First-principles data

| Compound | Symmetry | System | Functional | Remark | Result |
|---|---|---|---|---|---|
| reaction Al(CH3CH(CH2)CH3)2(CH3)* → Al(CH3CH(CH2)CH3)2* + CH3* on Al-terminated Al3Ta(110) | - | - | optB88-vdW//rev-vdW-DF2 | this method puts whole depositions too far uphill; a bond is so stretched that an adsorbate may be little more than its pieces | reaction energy relative to isolated adsorbed species, without coadsorbate interactions 0.16 eV |
| reaction AlH(CH$_{3}$)$_{2}$Cl* → AlH(CH$_{3}$)Cl* + CH$_{3}$* on Al-terminated γ-TiAl(110) | - | - | harmonic transition-state theory on RPBE//rev-vdW-DF2 | a bond is so stretched that an adsorbate may be little more than its pieces; a lower path, on which other bonds change too, may exist; further bonds break past the saddle | log10 of the forward rate coefficient in s⁻¹ at 200 °C 9.3; log10 of the forward rate coefficient in s⁻¹ at 300 °C 9.9; log10 of the forward rate coefficient in s⁻¹ at 400 °C 10.3 |
| Mo(110) surface, no adsorbates or surface termination groups | - | reaction HfCl4 → HfCl3* + Cl* (dissociative adsorption), lateral cell area of 1.12 nm² | rev-vdW-DF2//r2SCAN+rVV10 | r2SCAN+rVV10 missed its lab check on barriers | barrier height referenced to the adsorbed state 0.03 eV; saddle-point energy relative to the separated reactants -2.84 eV; reverse barrier height E$_{b}$,rev 0.00 eV |
| the gas-phase reaction AsMe2(NH2) → AsMe2 + NH2 | - | - | a collision-limit estimate on r2SCAN-D4//PBE0-D3(BJ) | not checked against measurements | upper bound on log10(k∞/s⁻¹) at 200 °C -11.6; upper bound on log10(k∞/s⁻¹) at 300 °C -6.5; upper bound on log10(k∞/s⁻¹) at 400 °C -2.9 |
| gaseous In(NMe3) | - | name: (trimethylamine)indium | ωB97M-V without VV10//ωB97X-D3(BJ) | not checked against measurements | α$_{iso}$ (static, electronic) 19.4 Å3 |
| hydroxylated α-cristobalite SiO$_{2}$(101) (single silanols, 4.9 OH/nm²) | - | surface O atom (bonded to Si, and to Al of the adsorbate; 0.3 Å below the adsorbate-free surface's top heavy atom) beside the adsorbed product of the step O-AlMe2* + H2O → O-AlMe(OH)* + CH4 (earlier: AlMe3 monomer binds at O-H and loses Me as CH4), at a coverage of 0.61/nm² | r2SCAN+rVV10 | the product may have lower forms | bond length d(O-Si) 1.59 angstrom; O–Al bond length to the adsorbate 1.73 angstrom |
| dissociation of adsorbed CH$_{3}$O into HCHO* and H* on Si-terminated CoSi$_{2}$(111) | - | - | RPBE//rev-vdW-DF2 | not checked against measurements | reaction energy relative to isolated adsorbed species, without coadsorbate interactions 0.66 eV |
| tetragonal (P42/nmc) HfO2 with Co on 9.38% of the cation sites and compensating vacancies on 4.69% of the O sites | - | stress-free, one quasi-random Hf29Co3O61 cell | r2SCAN | the same calculation in r2SCAN+rVV10 missed its lab check; the tetragonal cell is distorted, and is tetragonal only on average | ⟨ε^S⟩, static relative permittivity 24.7; lowest principal low-frequency permittivity at constant strain, electronic plus ionic 21.4; median principal value of the static relative permittivity tensor, constant strain 24.7; largest principal low-frequency dielectric constant, clamped (fixed strain) 27.9 |
| interstitial molecular O$_{2}$ in amorphous In-Ga-Zn-O with In:Ga:Zn of 5:1:3 | - | Fermi level at the CBM, referenced to gas-phase O$_{2}$ | DD-PBE0 | a learned potential made the glass; not checked against measurements, and a related check on crystals missed; without dispersion | std. dev. of E$_{form}$ over sites bordering voids at charge 0 0.53 eV; std. dev. of E$_{form}$ over sites bordering voids at charge -1 0.29 eV; std. dev. of E$_{form}$ over sites bordering voids at charge -2 0.24 eV |
| Hf(OiPr)4 adsorbed on Si(100)-(2×1), with one H on each dimer atom | - | 0.42 intact molecules per nm² | r2SCAN+rVV10 | - | min. nonbonded d(Hf···H), Hf in adsorbate, H in surface 3.45 angstrom; largest change in hafnium-oxygen bond length on adsorption 0.020 angstrom |
| EtOH adsorbed on fluorinated monoclinic HfO2(001), with 7.6 bridging F per nm² | - | 0.95 intact molecules per nm² | r2SCAN+rVV10 | one of several forms of this termination; the surface is metastable, as it has a lower form | min. d(O–Hf), adsorbate O to surface Hf 2.23 angstrom; r$_{min}$(H···O), hydrogen bond O–H···O with adsorbate as H donor 1.92 angstrom; largest change in carbon-oxygen bond length on adsorption 0.029 angstrom; largest change in oxygen-hydrogen bond length on adsorption 0.024 angstrom; largest change in carbon-hydrogen bond length on adsorption -0.011 angstrom |
| α-Al$_{2}$O$_{3}$ | R-3c, No. 167 | Sr substitutional on Al | r2SCAN | - | unpaired electron count at charge 0 1; unpaired electron count at charge -1 0.0 |
| adsorbate-free Ru (0001) facet | - | C atom (bonded to 2 O and C) of intact adsorbed acetic acid, at a coverage of 0.99/nm² | RPBE ΔSCF on r2SCAN+rVV10 geometries | - | C 1s BE (vs. E$_{F}$, one-point calibration to experiment) 287.38 eV |
| Ni | Fm-3m | N migration by the interstitial mechanism, ferromagnetic, under 1 bar each of NH3 and H2, as if the solution stayed dilute and no compound formed | r2SCAN + harmonic transition-state theory on rescaled RPBE geometries and vibrations | the same calculation in RPBE missed its lab check on diffusivities; this functional tends to overestimate metals' moments | log₁₀[Φ/(atoms m⁻¹ s⁻¹)] at 100 °C -18.3; log₁₀[Φ/(atoms m⁻¹ s⁻¹)] at 400 °C 0.6; log₁₀[Φ/(atoms m⁻¹ s⁻¹)] at 800 °C 9.5 |
| Ar + Tl system (two neutral atoms in free space) | - | lowest-energy state found, μ > 0 for Tl(δ+) polarity | scalar-relativistic r2SCAN | - | dipole moment at a separation of 0.7 Å -1.70 D; dipole moment at a separation of 0.8 Å -0.86 D; dipole moment at a separation of 0.9 Å -1.07 D; dipole moment at a separation of 1 Å -1.69 D; dipole moment at a separation of 1.1 Å -2.46 D; dipole moment at a separation of 1.2 Å -3.21 D |
| amorphous-phase TiO$_{2}$ | - | one Ar atom, transition state at a single cell's bottleneck: centre to nearest atom of the empty glass 1.36 Å, ring composition 5 Ti and 5 O, shortest guest–glass separation Ar···O 2.40 Å | r2SCAN+rVV10 | a learned potential made the glass | harmonic wavenumber ν̃ of the highest-frequency guest mode in a rigid glass matrix 320 cm^-1; 2nd highest harmonic eigenfrequency of the guest with the glass immobilised 220 cm^-1 |
| rutile MgF2 | P42/mnm | interstitial O | HSE06 | a lower state may be missing; the guest may have taken a host atom's site; the host's gap may be too narrow; this method missed its lab check | double acceptor level (2−/1−) above E$_{v}$ 5.78 eV; double acceptor level (2−/1−) below E$_{c}$ 3.68 eV |
| silyl-transfer reaction TaF$_{5}$ + SiHCl$_{3}$ → Ta(SiCl$_{3}$)F$_{4}$ + HF in the gas phase | - | - | transition-state theory with Eckart tunneling on ωB97M-V//ωB97X-D3(BJ) | not checked against measurements | log₁₀ reaction probability per collision (100 °C, high-pressure limit) -30.3; log₁₀ reaction probability per collision (200 °C, high-pressure limit) -25.0; log₁₀ reaction probability per collision (300 °C, high-pressure limit) -21.6; log₁₀ reaction probability per collision (400 °C, high-pressure limit) -19.2 |
| Ba-doped monoclinic ZrO$_{2}$ (P21/c) with Ba on 3.12% of cation sites and charge-compensating vacancies on 1.56% of O sites | - | lattice-matched to the polar phase's (001) plane under -3% biaxial strain, own minimum-energy orientation, cation disorder from a single Zr$_{31}$BaO$_{63}$ SQS | PBEsol | not checked against measurements | calculated band gap (counting any defect levels) 3.62 eV |
| V_O in a-In-Ga-Zn-O (In:Ga:Zn = 10:1:1) | - | 177-atom model no. 3, E$_{F}$ = E$_{CBM}$, chemical potential from ½O$_{2}$ | DD-PBE0 | a learned potential made the glass; not checked against measurements; corrected for the glass's own relaxation | min. E$_{f}$ over sites (charge state +2) 1.37 eV |
| bare RuAl (110) substrate | - | surface Ru atom (bonded to 6 Al and 4 Ru, and to C of the adsorbate; 0.1 Å above the adsorbate-free surface's top heavy atom; one of 2 alike) beside intact adsorbed CH2, at a coverage of 1.00/nm² | PBEsol ΔSCF on r2SCAN+rVV10 geometries | its lab check passed, but had no case like this | Ru 3d5/2 BE shift from the substrate signal 0.27 eV |
| bare (110) face of tungsten | - | reaction Mo(NtBu)2(NMe2)2 → Mo(NtBu)2(NMe2)* + NMe2* (Mo(NtBu)2(NMe2)2 = bis(tert-butylimido)bis(dimethylamido)molybdenum) at a full inhibitor layer of (dimethylamino)trimethylsilane (bound by SiMe3(NMe2) → SiC5H14N* + ½ H2; 2.0 per nm²), slab cell with a surface area of 1.48 nm² | optB88-vdW//r2SCAN+rVV10 | not checked against measurements; a product has no bond to the surface, and might desorb; the inhibitors move aside, over an unknown barrier | reaction energy from the separated reactants to the adsorbed products -0.01 eV |
| bare (111) face of platinum | - | reaction Hf(NEtMe)4 → C12H31HfN4* + H* (by C-H scission; Hf(NEtMe)4 = tetrakis(ethylmethylamido)hafnium), 10 Pa gas pressure, 1.07 nm² cell | transition-state theory on optB88-vdW//r2SCAN+rVV10 | r2SCAN+rVV10 missed its lab check on sticking probabilities; crowded by its periodic images; its electronic state is in doubt; with estimated vibrations | Arrhenius activation energy E$_{a}$ with the adsorbed state as initial state, T = 250 °C 0.68 eV; log k (base 10, k in s⁻¹) for the surface reaction from the adsorbed state at 250 °C 6.5; log k$_{b}$ (base 10, backward reaction, s⁻¹) at 250 °C 7.2; log10 of the reactive sticking coefficient at 250 °C 0.0 |
| 3C-SiC | - | vanadium substitutional on Si, Δμ$_{i}$ = 0 for all elements, relative to the elemental phases | rev-vdW-DF2 with HSE06 band edges | not checked against measurements | formation energy for E$_{F}$ in the middle of the band gap 1.83 eV; thermodynamically stable charge state at E$_{F}$ = E$_{VBM}$ + E$_{g}$/2 1 e |
| surface reaction Al(acac)(ads) → Al(ads) + acac(ads) on Co(0001) | - | acac: acetylacetonate | r2SCAN+rVV10//rev-vdW-DF2 | the same calculation in rev-vdW-DF2 missed its lab check; the barrier may be far too high, as the path may not begin at the reactant's lowest pose | transition-state energy relative to the adsorbed reactant 1.89 eV |
| gas-phase electron-impact dissociative ionization (CuBr)2 + e⁻ → CuBr⁺ + CuBr + 2e⁻ | - | - | CCSD(T)//ωB97X-D3(BJ) | not checked against measurements | thermodynamic threshold (T = 0 K) 12.00 eV |
| AlAs | F-43m, No. 216 | embedded four-layer slab with hexagonal stacking on (111), for the pair of bounding faces | PBEsol on r2SCAN geometries | not checked against measurements | fault energy per unit area 40.4 mJ/m² |
| gas-phase dissociative ionization e⁻ + Si(allyl)(OMe)3 → Si(OMe)3 + allyl⁺ + 2 e⁻ | - | - | r2SCAN-D4//ωB97X-D3(BJ) | not checked against measurements | thermodynamic threshold (T = 0 K) 11.34 eV |
| B$_{2}$H$_{6}$ adsorbed on an amorphous Si$_{3}$N$_{4}$ surface carrying 4.3 NH$_{2}$ and 4.3 NH groups per nm² | - | 0.86 intact molecules per nm² | r2SCAN+rVV10 | one small patch, and a learned potential made the glass; the surface is metastable, as it has a lower form; at best metastable, as a reacted form is lower in r2SCAN+rVV10 | adsorbate charge state from Bader charge analysis (net charge, electron gain negative) -0.03 e; shift in the local vacuum level above the surface upon adsorption 0.17 eV |
| BeO | P6$_{3}$mc, No. 186 | glide on (10-10) with slip vector 1/3[-12-10], narrowly spaced planes, interplanar spacing 0.78 Å | LDA on r2SCAN geometries | not checked against measurements | γ$_{us}$ (normal relaxation only) 3143 mJ/m² |
| Ni$_{2}$Ta$_{9}$S$_{6}$ | P-62m, No. 189 | r2SCAN lattice parameters and atomic positions | r2SCAN + Boltzmann transport with a constant mean free path | this method missed its lab check; so anisotropic that a polycrystal's value can lie far from the mean | apparent carrier concentration from the magnitude of the mean Hall coefficient at 295 K 0.596 ×10²² cm⁻³; Hall mobility μ$_{H}$ at 295 K per nanometer of mean free path 1.99 cm² V⁻¹ s⁻¹ |
| the reaction SiCl2OCH3* → SiClOCH3* + Cl* on Si-terminated TaSi2(10-12) | - | - | r2SCAN+rVV10//rev-vdW-DF2 | the same calculation in rev-vdW-DF2 missed its lab check; the surface itself rearranges | transition-state energy relative to the adsorbed reactant 0.53 eV |